DFT results

Task: estimate the transition-state theory on optB88-vdW//r²SCAN+rVV10 result for bis(ethylcyclopentadienyl)ruthenium adsorbed on a full inhibitor layer of (3-aminopropyl)triethoxysilane (bound by APTES + H* → SiC7H18NO2* + C2H6O; 1.4 per nm²), less one molecule per cell, on amorphous SiO<sub>2</sub> surface bearing 4.1 OH groups per nm² (in-plane cell area 1.45 nm², pressure of the gas 10 Pa) (remark: not checked against measurements; one patch of a glass that a learned potential made; the slab has a lower form; with estimated vibrations).
Answer: log10 of the equilibrium fractional coverage of the molecular (non-dissociated) precursor state at 250 °C, ignoring its reactions -0.9

Q: What does transition-state theory on optB88-vdW//r²SCAN+rVV10 give for MoCl5 adsorbed on a full inhibitor layer of pyrrole (bound by pyrrole → C4H4N* + ½ H2; 4.7 per nm²) on W(110) (clean surface) (in-plane cell area 1.48 nm², pressure of the gas 10 Pa) (remark: not checked against measurements; each molecule is taken to wait as the bound ion; the adsorbed precursor is ionized, so this holds only at about one per cell; with estimated vibrations)?
A: The log10 of the equilibrium fractional coverage of the molecular (non-dissociated) precursor state at 400 °C, ignoring its reactions is 0.0.

Q: What does transition-state theory on ωB97M-V//r²SCAN+rVV10 give for tricarbonyl(trimethylenemethane)ruthenium adsorbed on a full inhibitor layer of methanesulfonic acid (bound by MeSO3H + NH2* → CH3SO3* + NH3; 3.4 per nm²) on amorphous Si<sub>3</sub>N<sub>4</sub> surface with 4.3 NH<sub>2</sub> nm⁻² and 4.3 NH nm⁻² (in-plane cell area 1.16 nm², pressure of the gas 10 Pa) (remark: not checked against measurements; one patch of a glass that a learned potential made; the slab has a lower form; with estimated vibrations)?
A: The log10 of the equilibrium fractional coverage of the molecular (non-dissociated) precursor state at 250 °C, ignoring its reactions is -7.3.

Task: estimate the transition-state theory on optB88-vdW//r²SCAN+rVV10 result for dicarbonyl(cyclopentadienyl)(ethyl)ruthenium adsorbed on a full inhibitor layer of acetylacetone (enol) (bound by Hacac → C5H7O2* + ½ H2; 2.5 per nm²) on bare Ru(0001) (1.57 nm² cell, gas at 10 Pa) (remark: not checked against measurements; with estimated vibrations).
Answer: log10 of the equilibrium fractional coverage of the molecular (non-dissociated) precursor state at 250 °C, ignoring its reactions -5.8